| formula | symmetry | case | functional | remark | energy of substitution [eV] |
|---|---|---|---|---|---|
| monoclinic ICl | Cm, No. 8 | bromine on the chlorine site (2-fold site), on 1 of 16 sublattice sites | r2SCAN | doubtful: it includes the strain energy of another functional's geometry | 0.08 |
| In3GaSb4 | Cm | S substituting for Sb (site 6 of 8), 1 in 24 | vdW-DF2 | doubtful: it includes the strain energy of another functional's geometry | -0.84 |
| cubic BaLa2O4 | Fd-3m, No. 227 | rubidium on the barium site, on 1 of 4 sublattice sites | vdW-DF-cx | doubtful: it includes the strain energy of another functional's geometry | 4.38 |
| ZrI2 | - | sulfur on the iodine site (site 1 of 2) in a sheet, on 1 of 24 sublattice sites | r2SCAN | - | -0.88 |
| trigonal GeSb4Te7 | - | cobalt on the germanium site, on 1 of 4 sublattice sites | rVV10 | - | 1.23 |
| cubic ScZrRuIr | F-43m, No. 216 | tungsten on the scandium site, on 1 of 8 sublattice sites | PBEsol | - | 2.94 |
| tetragonal Zr5TaGe4 | P4/m, No. 83 | antimony on the germanium site, on 1 of 12 sublattice sites | HSE06 | doubtful: it includes the strain energy of another functional's geometry | 0.55 |
| tetragonal ZnNi2Se4 | I4_1/amd, No. 141 | indium on the zinc site, on 1 of 4 sublattice sites | rev-vdW-DF2 | doubtful: it includes the strain energy of another functional's geometry | 0.34 |
| cubic Y2O3 | - | gold on the yttrium site (site 1 of 2), on 1 of 16 sublattice sites | MACE-MPA-0 (machine-learned potential) | - | 10.01 |
| tetragonal BeCu2SnTe4 | I-4, No. 82 | sulfur on the tellurium site, on 1 of 16 sublattice sites | PET-MAD-S 1.6+D3(BJ) (machine-learned potential) | - | -0.62 |
| orthorhombic AgAlS2 | Pna2_1, No. 33 | chlorine on the sulfur site (site 2 of 2), on 1 of 16 sublattice sites | PBEsol | - | 1.67 |
| tetragonal BaMg2AuAg | I4mm, No. 107 | yttrium on the barium site, on 1 of 5 sublattice sites | HSE06 | - | 0.25 |
| SrCo2GeP | I4mm | Pb substituting for Ge, 1 in 5 | HSE06 | - | 1.34 |
| Fr2CdSe2 | Ibam | Hg substituting for Cd, 1 in 6 | r²SCAN+D4 | doubtful: it includes the strain energy of another functional's geometry | 0.94 |
| Ca4Sn3GeN8 | R-3m | In substituting for Sn, 1 in 6 | HSE06 | doubtful: it includes the strain energy of another functional's geometry | 1.73 |
| AgInTe2 | I-42d | Zn substituting for In, 1 in 8 | rev-vdW-DF2 | doubtful: it includes the strain energy of another functional's geometry | 0.17 |
| rhombohedral Cd3HgS2Te2 | R3m, No. 160 | iodine on the tellurium site (next to 1 Cd and 3 Hg), on 1 of 8 sublattice sites | r²SCAN+D3(BJ) | doubtful: it includes the strain energy of another functional's geometry | 0.14 |
| tetragonal MnGa2O4 | I-4, No. 82 | aluminum on the gallium site (site 2 of 2), on 1 of 10 sublattice sites | PBEsol | - | -2.78 |
| cubic Ni2GeO4 | Fd-3m, No. 227 | hydrogen on the oxygen site, on 1 of 16 sublattice sites | WC | doubtful: it includes the strain energy of another functional's geometry | 2.84 |
| Pt2Si | I4/mmm | In substituting for Pt, 1 in 16 | r²SCAN+SOC | - | 2.51 |
| SiBi4Te7 | P-3m1 | Sb substituting for Bi (site 1 of 2), 1 in 16 | PET-MAD-S 1.6 (machine-learned potential) | doubtful: it includes the strain energy of another functional's geometry | 0.28 |
| anorpiment (As2S3) | - | zinc on the arsenic site (site 1 of 4), on 1 of 16 sublattice sites | r²SCAN+D3(BJ)-ATM+SOC | - | 0.41 |
| monoclinic MgCd4Zn3S8 | Pm, No. 6 | indium on the cadmium site (site 3 of 4), on 1 of 8 sublattice sites | PET-MAD-S 1.6+D3(BJ) (machine-learned potential) | - | 0.45 |
| orthorhombic Bi2TiO5 | Cmc2_1, No. 36 | sulfur on the oxygen site (1-fold site), on 1 of 20 sublattice sites | LDA | doubtful: it includes the strain energy of another functional's geometry | 3.04 |